Simulation summary

According to r2SCAN+rVV10, amorphous germanium zirconium oxide (Ge0.7Zr0.3O2) (remark: a learned potential made the glass) has an isochoric specific heat capacity from harmonic phonons at 100 K of 0.202 J g⁻¹ K⁻¹, an isochoric specific heat capacity from harmonic phonons at 150 K of 0.302 J g⁻¹ K⁻¹, an isochoric specific heat capacity from harmonic phonons at 200 K of 0.380 J g⁻¹ K⁻¹, an isochoric specific heat capacity from harmonic phonons at 250 K of 0.440 J g⁻¹ K⁻¹, an isochoric specific heat capacity from harmonic phonons at 300 K of 0.487 J g⁻¹ K⁻¹ and an isochoric specific heat capacity from harmonic phonons at 400 K of 0.550 J g⁻¹ K⁻¹. At the r2SCAN+rVV10 level, a-Hf-Al-O-N (cation ratio Hf:Al = 79:21, N/(N+O) = 0.07) (remark: a learned potential made the glass) shows an isochoric specific heat capacity from harmonic phonons at 500 K of 0.355 J g⁻¹ K⁻¹ and an isochoric specific heat capacity from harmonic phonons at 600 K of 0.368 J g⁻¹ K⁻¹. At the r2SCAN+rVV10 level, a-Si0.289B0.355N0.355:H (24 at.% H, mass density 2.616 g cm⁻³) (remark: a learned potential made the glass; the glass is under strong stress) shows an isochoric specific heat capacity from harmonic phonons at 500 K of 1.26 J g⁻¹ K⁻¹ and an isochoric specific heat capacity from harmonic phonons at 600 K of 1.39 J g⁻¹ K⁻¹. According to r²SCAN, amorphous Ni–Mo–B alloy (50 at.% Ni, 17 at.% Mo and 33 at.% B) (remark: a learned potential made the glass) has an isochoric specific heat capacity from harmonic phonons at 500 K of 0.468 J g⁻¹ K⁻¹ and an isochoric specific heat capacity from harmonic phonons at 600 K of 0.479 J g⁻¹ K⁻¹.